[DFT-r2SCAN] Hf3 Pt1 Sb7 [Pnma]: density = 10.30 g cm⁻³, ΔE vs. competing phases = 35 meV per atom, cohesive energy (E_coh) = 4.36 eV atom⁻¹, electronic density of states at the Fermi level N(EF) = 0.28 per eV per atom
[DFT-r2SCAN] Ge3 Hf4 Mo1 [I4/mcm]: density = 11.93 g cm⁻³, ΔE vs. competing phases = 56 meV per atom, cohesive energy (E_coh) = 5.98 eV atom⁻¹, electronic density of states at the Fermi level N(EF) = 0.34 per eV per atom
[r2SCAN+rVV10] HgInAsSe [R3m], (01-15) surface: surface energy per unit area = 0.61 J m⁻²
[DFT-r2SCAN] RbGdTiO4 [P-421m]: bulk modulus K = 84 GPa
[r2SCAN+rVV10] In2Nb3HS6 [P-3c1]: volume = 20.3 Å^3/atom
[DFT-r2SCAN] HfGe2N4 [P4122], (102) surface (remark: may be polar): surface energy per unit area = 1.54 J m⁻²
[RPBE] Cr2 Nb1 O3 [P4/mmm], (001) surface plane: RPBE-calculated nitrogen adsorption energy ΔE_N* = -1.71 eV
[DFT-r2SCAN] Na2 O5 Si2 [I4/m]: density = 2.42 g cm⁻³, ΔE vs. competing phases = 67 meV per atom, cohesive energy (E_coh) = 5.52 eV atom⁻¹ [experiment: Na2 O5 Si2 (amorphous): density = 2.49 g/cm³]
[DFT-r2SCAN] C4 Ta1 Ti1 W2 [P3̄m1], neutral carbon vacancy defect, C-rich regime: defect formation energy = -0.54 eV
[r2SCAN+rVV10] BaIr4Al4 [P4/mmm]: bulk modulus K = 56 GPa
[DFT-r2SCAN] BaCu9Al4 [I4/mcm]: surface energy γ of the lowest-energy face in its most stable termination = 0.65 J m⁻², work function ϕ of the energetically favoured termination of the easiest-to-form crystal face = 2.09 eV
[DFT-r2SCAN] O6 Sn1 V2 [P3̄1m], neutral oxygen vacancy defect: change in total cell magnetization due to one vacancy = 0.00 μ_B
[DFT-r2SCAN] Ag1 O6 V1 W1 [P1̄]: ε_elec from r2SCAN = 5.26
[DFT-HSE06] Ba3Sn2Te6 [R-3c]: ΔHf = -1.21 eV atom⁻¹
[DFT-HSE06] Cl2 La2 O7 Ti1 W1 [P4₂/m]: computed smallest direct gap = 3.58 eV
[r2SCAN+rVV10] Ag1 Se5 Sn4 [I4/m]: particle elongation (Gibbs–Wulff construction) = 1, flatness of the Wulff construction = 1.08, dominant facet family's share of the equilibrium crystal shape (ECS) area = 25 %, area-averaged γ of the equilibrium crystal shape (ECS) = 0.41 J m⁻², formation energy at a particle size of 5 nm = -0.314 eV atom⁻¹, sphericity of the Wulff shape = 0.95
[DFT-r2SCAN] Hf2Ta2O9 [Ima2], (100) surface (remark: may be polar): surface energy per unit area = 2.57 J m⁻²
[r2SCAN-L] Al2 Rh3 Ti1 [P4/nmm]: density = 8.16 g cm⁻³
[r2SCAN+rVV10] Li1 Mn1 O4 [Cmcm]: ΔHf = -1.53 eV atom⁻¹
[DFT-HSE06] Hf2 K1 La1 O6 [P2₁/m]: ΔHf = -3.20 eV atom⁻¹
[DFT-r2SCAN] Ni5 Pt3 [P4/mmm], (110) surface plane: vacuum work function = 4.69 eV
[DFT-r2SCAN] Co5Ni3B4 [Amm2], dilute Cu solute: solution energy of Cu = 0.37 eV, enthalpy of dissolution per Cu atom at saturation = 0.37 eV, ΔV per Cu atom = 0.9 Å³, enthalpy of solution at saturation relative to that from the pure element = 0.00 eV
[DFT-r2SCAN] As2 Hf3 [Pnma], (201) surface plane: surface energy per unit area = 1.68 J m⁻²
[DFT (LDA)] Al4 N3 Zr6 [Cmcm]: volume = 15.0 Å^3/atom